Calculated properties

Sr$_{2}$Ca$_{6}$SiGe$_{3}$ [Pm, No. 6] by HSE06 → crystal density 3.102 g/cm^3, mean nearest-neighbor separation 3.073 Å, lattice constant a 7.934 Å, length of lattice vector b 4.902 Å, c-axis length 9.107 Å, interaxial angle β in the conventional cell 89.99 deg
Nb$_{8}$Ta$_{3}$AlMo$_{4}$ [Pm$\bar{3}$m, No. 221] by r²SCAN → crystal density 10.22 g/cm^3, mean nearest-neighbor separation 2.814 Å, lattice constant a 6.509 Å, average distance from Al to its 8 nearest neighbors 2.827 Å, average distance from Ta to its 8 nearest neighbors 2.816 Å
Cs4Sn2Br3ClI4 [C2/m] by HSE06 → crystal density 3.950 g/cm^3, mean nearest-neighbor separation 3.244 Å, lattice constant a 8.205 Å, length of lattice vector b 19.39 Å, c-axis length 8.205 Å, interaxial angle β in the conventional cell 91.23 deg
Ga$_{2}$S$_{2}$Te [I4$_{1}$md, No. 109] by r²SCAN → crystal density 4.235 g/cm^3, mean nearest-neighbor separation 2.349 Å, lattice constant a 7.130 Å, c-axis length 10.22 Å, average distance from S to its 3 nearest neighbors 2.330 Å
La$_{2}$TiMn$_{3}$B$_{4}$ [C222, No. 21] by GGA-PBEsol → crystal density 6.337 g/cm^3, mean nearest-neighbor separation 2.222 Å, lattice constant a 5.017 Å, length of lattice vector b 11.09 Å, c-axis length 5.027 Å, average distance from Mn to its 4 nearest neighbors 2.070 Å
Cs$_{4}$PdPtNi$_{2}$H$_{12}$ [C2/m, No. 12] by r²SCAN → crystal density 4.725 g/cm^3, mean nearest-neighbor separation 1.972 Å, lattice constant a 14.72 Å, length of lattice vector b 6.265 Å, c-axis length 9.954 Å, interaxial angle β in the conventional cell 132.5 deg
NbV3Ir4 [I4/mmm] by r²SCAN → crystal density 14.74 g/cm^3, mean nearest-neighbor separation 2.701 Å, lattice constant a 5.548 Å, c-axis length 7.425 Å, average distance from Nb to its 12 nearest neighbors 2.725 Å, average distance from V to its 12 nearest neighbors 2.725 Å
YLu$_{3}$As$_{2}$SbBi [Pm, No. 6] by r²SCAN → crystal density 8.655 g/cm^3, mean nearest-neighbor separation 2.917 Å, lattice constant a 7.246 Å, length of lattice vector b 4.182 Å, c-axis length 7.339 Å, interaxial angle β in the conventional cell 109.2 deg